DFT-HSE06 predicts that neutral Va_Zn in La2PdZn [P21/m] (supercell size: 32 atoms) has a density of states within about 0.4 eV of the Fermi level of 0.777 states/eV per atom.

DFT-PBEsol gives Hf_La (site 3 of 3) in BaLa5Sb6 [C2/m] (1/15 substitution) a density of states within about 0.4 eV of the Fermi level of 0.427 states/eV per atom.

DFT-HSE06 gives Mo4W2Si3 [C2] a density of states within about 0.4 eV of the Fermi level of 0.331 states/eV per atom.

DFT-HSE06 gives AuCu3-type UTl3 a density of states within about 0.4 eV of the Fermi level of 0.416 states/eV per atom and a largest spin moment on one atom of 2.804 μB. In experiments on it, the ordered moment is 1.6 μB (AuCu3 type, for U, 4.2 K, neutron diffraction).

DFT-r2SCAN predicts that S_Se in MnNi3Se4 [P-43m] (1/16 substitution) (remark: doubtful: the average over energy may be far from the value at the Fermi level itself, and can even change the other way) has a density of states within about 0.4 eV of the Fermi level of 0.616 states/eV per atom.

DFT-r2SCAN predicts that Si substituting for Ga (4-fold site) in In4Ga2N5As [P1] (1 in 4) has a density of states within about 0.4 eV of the Fermi level of 0.113 states/eV per atom.

DFT-r2SCAN predicts that LaIr4B4 [P42/n] has a density of states within about 0.4 eV of the Fermi level of 0.307 states/eV per atom.

vdW-DF3-opt2 gives Au5Ag4 [I4/mmm] a density of states within about 0.4 eV of the Fermi level of 0.282 states/eV per atom.

DFT-PBEsol predicts that Bi substituting for Si (site 1 of 3) in Y2PtNi3Si4 [P-4m2] (1 in 16) has a density of states within about 0.4 eV of the Fermi level of 0.478 states/eV per atom.

DFT-PBEsol predicts that FeCoNi3Pt3 [C2/m] has a density of states within about 0.4 eV of the Fermi level of 1.167 states/eV per atom, a spin polarisation near the Fermi level of -55.20 %, a shear modulus (Hill average) of 112.3 GPa, a Young's modulus (Hill average) of 291.7 GPa, a highest zone-centre vibration of the computed cell of 266.8 cm⁻¹ and a largest spin moment on one atom of 3.021 μB.

DFT-PBEsol gives a neutral Nb-on-Ru antisite in RuNbO4 [R-3m] (24-atom cell) a density of states within about 0.4 eV of the Fermi level of 0.732 states/eV per atom.

revTPSS gives Ru2Al3 [I4/mmm] a density of states within about 0.4 eV of the Fermi level of 0.325 states/eV per atom.

DFT-r2SCAN predicts that neutral O_i in Ca6NbO8 [Fm-3m] (supercell size: 30 atoms) has a density of states within about 0.4 eV of the Fermi level of 0.000 states/eV per atom.

rVV10 gives In substituting for Pd (next to 4 Cu, 7 Pd and 3 Ti) in TiPd7Cu4 [P-3m1] (14.3% In) a density of states within about 0.4 eV of the Fermi level of 0.600 states/eV per atom.

MS-B86bl predicts that Ce2U2B3C5 [Pmm2] has a density of states within about 0.4 eV of the Fermi level of 0.831 states/eV per atom.

r2SCAN+rVV10 predicts that ZrSc7Pt4Zn2 [C2/m] (short dopant–dopant distance) has a density of states within about 0.4 eV of the Fermi level of 0.648 states/eV per atom.

DFT-PBEsol predicts that Pd_Ag in Au2AgSn [P4/mmm] (1/8 substitution) has a density of states within about 0.4 eV of the Fermi level of 0.295 states/eV per atom.

DFT-PBEsol gives Cd_Mg in MgHfNiZn [F-43m] (1/8 substitution) a density of states within about 0.4 eV of the Fermi level of 0.519 states/eV per atom.

mBEEF predicts that La_Sr in SrPdAg4 [F-43m] (1/4 substitution) (remark: doubtful: the average over energy may be far from the value at the Fermi level itself, and can even change the other way) has a density of states within about 0.4 eV of the Fermi level of 0.323 states/eV per atom.

HISS predicts that neutral Al_Pt in SrPtCuAl5 [Imm2] (supercell size: 32 atoms) has a density of states within about 0.4 eV of the Fermi level of 0.220 states/eV per atom.

DFT-r2SCAN gives neutral C_i in La2ScPt4Ga3 [P-4m2] (supercell size: 30 atoms) a density of states within about 0.4 eV of the Fermi level of 0.559 states/eV per atom.

DFT (LDA) predicts that neutral Va_Mo in NaMo6Se8 [R-3] (supercell size: 30 atoms) has a density of states within about 0.4 eV of the Fermi level of 0.514 states/eV per atom.

DFT-HSE06 gives neutral Va_V in Ti5VC3 [Cmmm] (supercell size: 36 atoms) a density of states within about 0.4 eV of the Fermi level of 0.478 states/eV per atom.

AM05 predicts that WTi2SiC4 [Pm] has a density of states within about 0.4 eV of the Fermi level of 0.356 states/eV per atom.

optB88-vdW predicts that La2Ni3IrGe4 [Cmm2] has a density of states within about 0.4 eV of the Fermi level of 0.691 states/eV per atom.

optB86b-vdW gives Mg_Pt in Pt [Fm-3m] (1/27 substitution) a density of states within about 0.4 eV of the Fermi level of 1.354 states/eV per atom.

DFT-r2SCAN predicts that Mg substituting for Pd in MoSi2-type Ti2Pd [I4/mmm] (1 in 9) has a density of states within about 0.4 eV of the Fermi level of 0.725 states/eV per atom.

DFT-PBEsol gives Rh3Ti [Pmmn] a density of states within about 0.4 eV of the Fermi level of 1.000 states/eV per atom.

AM05 gives Ge_Ga in CaMg5Ga2 [Immm] (1/6 substitution) a density of states within about 0.4 eV of the Fermi level of 0.384 states/eV per atom.

HISS gives La4Sn3 [I-43d] a density of states within about 0.4 eV of the Fermi level of 0.377 states/eV per atom.

DFT-HSE06 predicts that MgY3Ag4 [P4/mmm] has a density of states within about 0.4 eV of the Fermi level of 0.593 states/eV per atom.

DFT-HSE06 predicts that a neutral Ga-on-Ca antisite in Ca2Ni2GaC [Immm] (24-atom cell) has a density of states within about 0.4 eV of the Fermi level of 0.301 states/eV per atom.